## sinoite (Si2N2O), Zn replacing Si, charge -1, spin 1/2, about C1 symmetry
DD-PBE0 on HSE06 geometries results
sum of N atomic spin populations: 0.93 electrons
sum of O atomic spin populations: 0.04 electrons
sum of Si atomic spin populations: 0.01 electrons
sum of Zn atomic spin populations: 0.01 electrons

## beta-Si3N4, N self-interstitial, charge +2, spin 1/2, about Cs symmetry
r2SCAN on HSE06 geometries results
sum of N atomic spin populations: 0.93 electrons
sum of Si atomic spin populations: 0.07 electrons